CdCuRbTe$_{2}$ in Pnma, No. 62, (210) surface plane / r²SCAN+rVV10 / surface energy: 0.41 J/m²
Ni$_{6}$ErSi$_{4}$ in P$\bar{6}$m2, No. 187, (20$\bar{2}$1) surface plane, nonmagnetic calculation / r²SCAN / surface energy: 1.74 J/m²
Pd2AgZn in P4/mmm, (001) surface / r²SCAN / surface energy: 1.32 J/m²
Cr$_{2}$Co$_{4}$O$_{9}$ in P321, No. 150, (10$\bar{1}$4) surface plane / r²SCAN (remark: may be polar) / surface energy: 1.90 J/m²
Gd2Fe3Ni7 in C2/m, (11-2) surface / r²SCAN / surface energy: 2.05 J/m²
AlGa$_{2}$Ni$_{2}$ in P$\bar{3}$m1, No. 164, (01$\bar{1}$1) surface plane, nonmagnetic calculation / r²SCAN / surface energy: 1.57 J/m²
Al$_{2}$Zn$_{2}$Y$_{3}$Si$_{4}$P in R3m, No. 160, (01$\bar{1}$8) surface plane / r²SCAN / surface energy: 0.80 J/m²
Al$_{9}$Ti in Cmmm, No. 65, (151) surface plane / r²SCAN / surface energy: 1.04 J/m²
Ti$_{4}$Li$_{2}$O$_{9}$ in P$\bar{3}$c1, No. 165, (10$\bar{1}$2) surface plane / r²SCAN / surface energy: 1.18 J/m²
In$_{2}$CdLi in P4/mmm, No. 123, (221) surface plane / r²SCAN / surface energy: 0.52 J/m²
ZnN$_{2}$O$_{2}$F$_{4}$ in Pmmn, No. 59, (100) surface plane / r²SCAN+rVV10 / surface energy: 0.25 J/m²
Mg$_{2}$SbN in P6$_{3}$/mmc, No. 194, (10$\bar{1}$1) surface plane / r²SCAN / surface energy: 0.98 J/m²
RhSc$_{2}$CoTe$_{2}$ in P$\bar{4}$m2, No. 115, (112) surface plane, nonmagnetic calculation / r²SCAN / surface energy: 1.15 J/m²
Sr2CaWO6 in P21/c, (11-3) surface / r²SCAN / surface energy: 1.16 J/m²
Ta₃CaON₅ (101) in #1 / r²SCAN / surface energy: 1.54 J/m²
Mg2SnO4 in Pbam, (010) surface / r²SCAN / surface energy: 1.14 J/m²
SnCdI$_{6}$ in R3, No. 146, (0001) surface plane / r²SCAN+rVV10 / surface energy: 0.11 J/m²
orthorhombic perovskite lanthanum chromite, (121) surface plane / r²SCAN / surface energy: 1.47 J/m²
ordered ScIn$_{1.5}$Al$_{1.5}$S$_{6}$ in P312, No. 149, (20$\bar{2}$1) surface plane / r²SCAN / surface energy: 0.35 J/m²
MnMgS$_{2}$ in P$\bar{4}$m2, No. 115, (101) surface plane / r²SCAN / surface energy: 0.89 J/m²
indium(I) chloride (InCl) in Fm$\bar{3}$m, No. 225, (311) surface plane / r²SCAN+rVV10 (remark: perhaps lowered by a distortion) / surface energy: 0.11 J/m²
magnesium iodide (MgI$_{2}$) in P4$_{2}$/mnm, No. 136, (100) surface plane / r²SCAN / surface energy: 0.09 J/m²
SnRuMn in Cmcm, No. 63, (130) surface plane / r²SCAN / surface energy: 1.20 J/m²
SnPtLu in F$\bar{4}$3m, No. 216, (111) surface plane / LDA / surface energy: 1.34 J/m²
In$_{6}$BeAs$_{4}$Se$_{4}$ in P$\bar{4}$2m, No. 111, (001) surface plane / r²SCAN+rVV10 (remark: may be polar) / surface energy: 0.78 J/m²
CrTaGe in P$\bar{6}$2m, No. 189, (11$\bar{2}$1) surface plane / r²SCAN / surface energy: 1.87 J/m²
TaLiO$_{2}$ in P6$_{3}$/mmc, No. 194, (0001) surface plane / r²SCAN / surface energy: 1.14 J/m²
LaYB$_{2}$O$_{6}$ in P2$_{1}$/c, No. 14, (110) surface plane / r²SCAN / surface energy: 0.82 J/m²
Pt$_{2}$SrGe$_{2}$ in I4/mmm, No. 139, (105) surface plane / r²SCAN (remark: perhaps lowered by a distortion) / surface energy: 0.81 J/m²
ordered Sr$_{0.5}$Ca$_{0.5}$MnBiH in P4mm, No. 99, (103) surface plane / r²SCAN (remark: may be polar) / surface energy: 0.66 J/m²
NaPrSnSe3 in Imm2, (010) surface / r²SCAN+rVV10 / surface energy: 0.72 J/m²
Mg$_{6}$Ca$_{3}$Ge$_{2}$Si$_{3}$ in P6$_{3}$/m, No. 176, (10$\bar{1}$2) surface plane / r²SCAN / surface energy: 0.96 J/m²